First-principles data

When Cu5V2O10 (space group P21/c) is calculated with Boltzmann equation in r²SCAN+U, the relative contribution of phonon coherences to the lattice thermal conductivity at 300 K (BTE, r2SCAN+U) is 50.67 % and the mean relative phonon linewidth at 300 K (BTE, r2SCAN+U) is 3.83 %.
When AgBe2GaSe4 (space group I-42m) is calculated with hybrid DFT (HSE06), the computed minimum direct band gap is 2.67 eV.
When SnGeO4 (space group Cmmm, orthorhombic) is calculated with DFT (r2SCAN), the ρ is 6.60 g/cm^3, the energy relative to competing phases is 49 meV/atom and the cohesive energy is 4.84 eV/atom.
When intermetallic Na2Tl4Pb3 (space group C2/m, monoclinic) is calculated with DFT (r2SCAN), the heat of formation is -0.12 eV/atom.
When intermetallic ZrTi2Ni (space group Cmcm, orthorhombic) is calculated with DFT (r2SCAN), the compression modulus is 126 GPa.
We ran DFT (r2SCAN) on intermetallic CaLa2Co (space group R3m, rhombohedral) and found that its ρ is 4.53 g/cm^3, its energy relative to competing phases is 82 meV/atom, its cohesive energy is 3.63 eV/atom and its N(EF) is 0.82 per eV per atom.
We ran r²SCAN+rVV10 on Cu2CdSiTe4 (space group Pmn21) and found that its heat of formation is -0.20 eV/atom.
We ran AMSET without the carriers' screening of phonons (r²SCAN's bands fitted to HSE06's, with spin-orbit coupling) on silicon (temperature: 600, bands: hse06, carriers: holes, doping: 19) and found that its ratio of POP to total scattering rate for holes in the pristine crystal at T = 600 K is 0.00 %, its polar optical phonon scattering rate of holes in the pure crystal at 600 K is 0 per ps and its thermoelectric power from AMSET for 10¹⁹ holes/cm³ at 600 K is 444 μV K⁻¹.
We ran DFT (r2SCAN) on zirconium niobium germanide (Zr2NbGe2) (space group P4/mbm, tetragonal) and found that its V/N is 18.5 Å³/atom.
When ZnInAsSe (space group Pmn21) is calculated with r²SCAN+rVV10, the shear modulus μ is 28 GPa and the Young's modulus E is 74 GPa.
We ran DFT (r2SCAN) on a gadolinium manganite(100) slab (space group Pnma, orthorhombic) and found that its valence band maximum below the vacuum level is 4.47 eV.
When terbium tantalate (space group C2/c, monoclinic) is calculated with DFT (r2SCAN) (remark: 4f moments left out), the net magnetization is 0.00 μB per atom.
When Mg2TeSe (space group R3m, rhombohedral) (temperature: 300) is calculated with hybrid DFT (HSE06), the κL along the highest-κL direction (BTE, HSE06, 300 K) is 13.51 W/(m·K), the average lattice thermal conductivity without isotope scattering at 300 K from the Boltzmann transport equation using HSE06 is 13.32 W/(m·K), the 4-phonon scattering normalised by total scattering for heat-transporting modes at 300 K (phonon Boltzmann equation, HSE06 hybrid DFT) is 14.5 %, the phonon MFP at 50% of cumulative κL at 300 K from the HSE06 Boltzmann transport equation is 100.1 nm, the a-axis lattice thermal conductivity at 300 K (BTE, HSE06) is 13.51 W/(m·K) and the phononic thermal conductivity κph parallel to the crystallographic b axis at 300 K from the BTE at the HSE06 level is 13.51 W/(m·K).
We ran AMSET without the carriers' screening of phonons (r²SCAN's bands fitted to HSE06's, with spin-orbit coupling) on lanthanum gallium selenide (LaGaSe2) (space group Pm, monoclinic) and found that its AMSET electron drift mobility at T = 300 K is 64 cm² V⁻¹ s⁻¹, its peak n-type thermoelectric power factor S²σ at 300 K from AMSET is 7.3 μW/(cm K²), its S (AMSET, ne = 10¹⁹ cm⁻³, T = 300 K) is -255 μV K⁻¹, its peak n-type ZT at 300 K with an assumed lattice thermal conductivity is 0.19, its AMSET electron mobility along the second-best axis at 300 K is 67 cm² V⁻¹ s⁻¹ and its polar optical phonon scattering rate of electrons in the pure crystal at 300 K is 58.8 per ps.
When CuNi3O6 (space group P-1) (double counting: following, bands: pbesol, kelvin: 600) is calculated with PBEsol+DMFT at 600 K, the resistivity change with the assumed scattering rate scaled by 0.1 is 24 %, the paramagnetic PF (DMFT, 600 K) is 7.0 μW/(cm K²) and the electronic thermal conductivity κe in the paramagnetic state at 600 K from DMFT is 3.5 W/(m·K).
We ran DFT (r2SCAN) on hafnium titanium nitride (HfTi2N2) (space group Immm, orthorhombic) and found that its compression modulus is 213 GPa.
When LiTl3Mo2O8 (space group P63mc) is calculated with hybrid DFT (HSE06), the computed minimum direct band gap is 4.78 eV.
We ran r²SCAN, for the best-conducting or the mean polarisation on ScTe (space group P63/mmc) (remark: above a zero of ε1 at 2.05 eV that is too damped to count) and found that its energy ħω_pl of the lowest plasma resonance (highest-conductivity or mean polarisation) is 16.91 eV.
When Ba2MgAg3Bi4 (space group P-4m2) is calculated with r²SCAN+rVV10, the compression modulus is 49 GPa.
When Bi2Te3 (R-3m) is measured, the thermal conductivity is 2 W/(m K) (hexagonal layered). We ran Boltzmann equation in the hybrid HSE06+D3 on rhombohedral bismuth telluride (space group R-3m, rhombohedral) (temperature: 300) (remark: relaxed again to a c axis 7% shorter than its try's) and found that its average lattice thermal conductivity at 300 K from the Boltzmann transport equation (HSE06) is 2.19 W/(m·K), its phonon thermal conductivity κph in the direction where it is lowest, from the Boltzmann equation with HSE06 at 300 K is 1.47 W/(m·K), its ratio of κL along the most conductive direction to that along the least conductive at 300 K (Boltzmann transport, HSE06) is 1.73, its HSE06 mean relative line width of the phonon modes at 300 K from the Peierls-Boltzmann equation is 1.70 % and its relative coherence contribution to the lattice thermal conductivity at 300 K (BTE, HSE06) is 4.00 %.
When BaMo2(PO4)3 (space group Cc, monoclinic) is calculated with r²SCAN+U (remark: without LO-TO splitting), the highest-frequency Γ mode without LO–TO splitting is 1213 cm^-1.
We ran DD-RSH-CAM with spin-orbit coupling on RbMoSbO6 (space group Imma, orthorhombic) and found that its computed bandgap difference (lowest direct − fundamental, DD-RSH-CAM) is 0.06 eV.
When CaMnPF (space group P4/nmm, tetragonal) is calculated with DFT (r2SCAN), the heat of formation is -2.23 eV/atom.
When a V4Si2C(011) slab (space group Pbam, orthorhombic) is calculated with DFT (r2SCAN), the work function φ is 3.73 eV.
We ran DFT (r2SCAN) on strontium titanium oxide (SrTi2O5) (space group Pnma, orthorhombic) (gap: own, wavelength: 589, thickness: 500) and found that its computed absorption onset relative to the band gap is 0.18 eV, its computed Kane energy parameter of the lowest vertical band-to-band transition is 0.00 eV, its index of refraction n for 589 nm light is 2.10 and its birefringence at 589 nm is 0.096.
When KSbO3 (space group R-3) is calculated with DFT (r2SCAN), the compression modulus is 77 GPa.
We ran DFT (r2SCAN) on magnesium cadmium zinc oxide (Mg14CdZnO16) (space group P4/mmm, tetragonal) and found that its aa component of the lattice thermal conductivity tensor at 300 K (BTE with r2SCAN force constants) is 15.61 W/(m·K), its κ_lat,b (300 K, BTE, r2SCAN) is 15.61 W/(m·K), its lattice thermal conductivity along [001] at 300 K obtained by solving the BTE with r2SCAN force constants is 16.05 W/(m·K), its thermal-conductivity-weighted median phonon mean free path at 300 K from r2SCAN BTE calculations is 163.2 nm, its κL (avg., isotopically pure, 300 K, r2SCAN-BTE) is 16.25 W/(m·K) and its fractional four-phonon contribution to the inverse lifetime of heat-carrying phonons at 300 K from Boltzmann transport theory at the r2SCAN level is 4.3 %.
We ran TASK on copper cadmium aluminum sulfide (CuCdAlS3) (space group Cm, monoclinic) and found that its computed TASK lowest direct band gap minus fundamental band gap is 0.00 eV.
When Cu3NbSe2S2 (space group Cmm2, orthorhombic) is calculated with DFT (r2SCAN), the net magnetization is 0.00 μB per atom.
We ran Meep, on r²SCAN with the gap of HSE06 on actinium gallium oxide (AcGaO3) (space group Pm-3m, cubic) and found that its flat-lens zone efficiency at λ = 365 nm is 64 %.
When V12CuGe3 (space group Pmmm) is calculated with DFT (r2SCAN), the V/N is 13.3 Å³/atom.
We ran DFT (r2SCAN) on a cryolite-type sodium hexafluorogallate(10-2) slab (remark: perhaps lowered by a distortion) and found that its γ_surf is 0.52 J m⁻².